Within BEEF-vdW on rev-vdW-DF2 geometries, an ordered monolayer of the phosphonic acid C11H23O3P (R-PO(OH)2 → RPO3H* + ½ H2, R = undec-10-enyl) on Co(0001) (clean surface) (molecules packed at 3.81 per nm², 1 to a cell) (remark: not checked against measurements; uncertain by about 0.2 μB) is found to have a m_spin(coated FM slab) − m_spin(uncoated FM slab) of 0.1 μB per molecule.